r2SCAN gives In4NAs3 (P3m1) (on the lattice of In4NP3) a mean distance to the nearest neighbour of 2.404 Å and a mean distance from the As site to its 4 nearest neighbours of 2.531 Å.

r2SCAN gives ordered Cd0.25Zn0.75Te (R3m) a calculated band gap of 1.40 eV.

HISS gives Zr2V3Mn (R-3m) a volume of 15.6 Å³/atom.

LDA predicts that HfTiMnRh (P4mm) has a density of states within about 0.2 eV of the Fermi level of 0.262 states/eV per atom and a mean Fermi velocity of 4.002 10⁵ m/s.